DFT results

Within MACE-MPA-0 (machine-learned potential), dhcp Al (P6_3/mmc) is found to have a softest optical mode frequency at q = 0 (negative if unstable) of 80.39 cm-1.
orthorhombic ordered Mg0.5Cd0.5Se0.25Te0.75 (Fmm2) was studied in r²SCAN, where its a-axis lattice constant equals 9.055 Å, its length of lattice vector b equals 9.061 Å, its lattice constant c equals 12.71 Å, its theoretical density equals 4.683 g/cc and its ⟨d_NN⟩ equals 2.690 Å.
Within GGA-PBEsol, monoclinic ordered W0.5Mo0.5GeSi (C2/m) (under biaxial strain of +0.75% in the (010) plane) is found to have an a-axis lattice constant of 8.687 Å, a length of lattice vector b of 3.242 Å, a lattice constant c of 6.559 Å, a theoretical density of 9.331 g/cc, a ⟨d_NN⟩ of 2.641 Å and a minimum distance from Mo to its nearest neighbors of 2.668 Å.
cubic Ba2PSbS6 (Fm-3m) was studied in DFT-LDA, where its average DOS within approximately ±0.2 eV of the Fermi level equals 0.455 states/eV per atom.
Within r2SCAN0, monoclinic Li3AgC2O6 (C2/m) (P = 12 GPa) is found to have a computed band gap of 5.25 eV.
Ti4C3N (Pm-3m) was studied in PET-OMAD-S (machine-learned potential) (remark: without LO-TO splitting), where its ω_max(Γ) equals 611 cm-1.
monoclinic BiSb3Se3Te3 (Cm) was studied in PBE+D3(BJ), where its volume equals 29.5 A^3/atom.
Within GGA-PBE, Hf2ZrTaO8 (Pmm2) (-0.5% biaxial strain in the (001) plane) is found to have a first-shell Ta bond distance (max.) of 2.044 Å and a (001) out-of-plane strain of 0.240 %.
BeZn3Se4 (R3m) was studied in r²SCAN, where its reciprocal of the direction-averaged inverse hole effective mass equals 0.331 m0.
Within PET-OMat-S+D3(BJ) (machine-learned potential), rhombohedral ordered AlP0.5As0.5 (R3m) (under biaxial strain of -2.4% in the (0001) plane) is found to have a strain energy per atom of 13.87 meV per atom and an average in-plane stress (tensile positive) of -4.451 GPa.
hexagonal WTiSi2 (P-6m2) was studied in GGA-PBE, where its average DOS within approximately ±0.2 eV of the Fermi level equals 0.467 states/eV per atom, its ⟨v_F⟩ equals 4.369 10⁵ m/s, its Voigt–Reuss–Hill shear modulus equals 81.59 GPa, its Hill-averaged Young's modulus equals 210.9 GPa, its elastic constant C11 equals 220.8 GPa and its elastic constant C12 equals 110.1 GPa.
BaPCl (Cc) (-3% biaxial strain in the (001) plane, other dimensions held) was studied in HSE06@PBE, where its computed band gap equals 1.60 eV.